Simulation summary

According to HISS, a regular Ge-Ge bond with 2 added F atoms near the GeO2/Ge(001) interface (1.1 Å on the germanium side of interface no. 1) (remark: one site in one model; a metastable level in HSE06; includes a wider rearrangement of the stack; the same calculation in HSE06 missed its lab check) has a trap energy E_T − E_V for the +2/+1 transition, referenced to the Ge valence band of 0.07 eV.

At the HISS level, an O vacancy with added F near the interface of Al2O3 on Ge(001) (0.4 Å into the amorphous Al2O3 from interface 1, the upper (001) face of Ge against Al2O3) (remark: one site in one model; a metastable level in HSE06; includes a wider rearrangement of the stack; the same calculation in HSE06 missed its lab check) shows a trap energy E_T − E_V for the +1/0 transition, referenced to the Ge valence band of 0.65 eV.

According to HSE06, an O vacancy near the interface of HfO2 on Ge(001) (0.4 Å into the amorphous HfO2 from interface 1, the upper (001) face of Ge against HfO2) (remark: one site in one model; one charge is only metastable; includes a wider rearrangement of the stack; this method missed its lab check) has a trap energy E_T − E_V for the 0/-1 transition, referenced to the Ge valence band of 1.04 eV.